According to r2SCAN, Gd2(CN2)NBr (space group Cmmm) has a c-axis hole mass m_h,c of 0.67 mₑ, a b-axis hole effective mass of 3.3 mₑ and an effective mass of holes in the a direction of 4.5 mₑ.
According to r2SCAN, Er2Sn2O7 (space group Fd-3m) has a K/G of 1.82, a longitudinal sound velocity of 6.36 km s⁻¹, a transverse speed of sound of 3.58 km s⁻¹, an average sound velocity of 3.99 km s⁻¹, a T_Debye of 511 K and a minimum phonon thermal conductivity of 1.4 W/(m·K).
According to r2SCAN+rVV10, monoclinic Cu2Mg3Cl8 (space group C2/m, No. 12) has an average electron effective mass of 0.47 mₑ.
According to r2SCAN, orthorhombic TiNbB4 (space group Immm, No. 71) has a plasma frequency ω_p of 6.69 eV, a root mean square (RMS) electron velocity on the Fermi surface of 8.10 ×10⁵ m/s, a ρλ of 9.14 ×10⁻¹⁶ Ω m², a plasma frequency along the direction where it is lowest of 6.44 eV, an ω_p,max of 6.84 eV and a ρ_0λ along the best axis of 8.94 ×10⁻¹⁶ Ω m².
At the r2SCAN level, hexagonal TaCoGa (space group P-62m, No. 189) shows an occupation n_4p per Ga atom of 2.5 and a barycentre of the filled part of the Ga 4p band referenced to the Fermi energy of -3.95 eV.
According to r2SCAN, orthorhombic SrNi2Cu3 (space group Cmcm, No. 63) has a PDOS(E_F) of strontium 4d orbitals per eV per atom of Sr of 0.42, a PDOS(E_F) of nickel 3d orbitals per eV per atom of Ni of 1.09 and a PDOS(E_F) of copper 3d orbitals per eV per atom of Cu of 0.19.
According to r2SCAN, orthorhombic Ti3Rh4Ga (space group Pmma, No. 51) has an interband ε_2 at 0.5 eV of 67, an interband ε_2 at 0.75 eV of 44, an interband ε_2 at 1 eV of 34, an interband ε_2 at 1.25 eV of 29, an interband ε_2 at 1.5 eV of 25 and an interband ε_2 at 2 eV of 17.
According to r2SCAN, cubic ErGa3 (space group Pm-3m, No. 221) has a DOS at the Fermi level of 0.42 per eV per atom.
At the r2SCAN level, orthorhombic PrPt (space group Cmcm, No. 63) shows a V/N of 24.7 A^3/atom.
According to r2SCAN+rVV10, rhombohedral LaHCl2 (space group R3m, No. 160) has a nearest-neighbour La–H distance of 2.33 angstrom and a nearest-neighbour La–Cl distance of 2.93 angstrom.
According to r2SCAN, TiO2 (space group C2/m) has a compression modulus of 173 GPa. When TiO2 (rutile, P42/mnm) is measured, the bulk modulus is 224 GPa.
At the r2SCAN level, RbLi2H3 (space group I4/mmm) shows a ⟨q_Bader⟩(Rb) of 0.75 e, a ⟨q_Bader⟩(Li) of 0.88 e and a ⟨q_Bader⟩(H) of -0.83 e.
At the r2SCAN level, orthorhombic Sr2CoPdIn4 (space group Amm2, No. 38) shows an occupation n_5p per In atom of 2.4 and a barycentre of the filled part of the In 5p band referenced to the Fermi energy of -2.41 eV.
According to r2SCAN, orthorhombic RhCu3Al6 (space group Pnnm, No. 58) has a ⟨ε_2^inter⟩ (800–2500 nm) of 29.
According to r2SCAN+U, monoclinic K3PuI6 (space group P21/c, No. 14) has an E_VBM − E_VBM(opposite spin) of 0.38 eV and an opposite-spin CBM relative to the overall CBM of 1.74 eV.
At the r2SCAN+rVV10 level, tetragonal Cs2NpBr5Cl (space group I4mm, No. 107) shows a m_h* (ab plane) of 27 mₑ and a c-axis hole mass m_h,c of 16 mₑ.